DFT results

[PET-OMat-S (machine-learned potential)] Pt₂B (P6₃/mmc, No. 194), +2.25% biaxial (0001) strain at constant perpendicular cell length: energy relative to the unstrained structure = 16.02 meV/atom, mean in-plane normal stress in the tension-positive convention = 8.325 GPa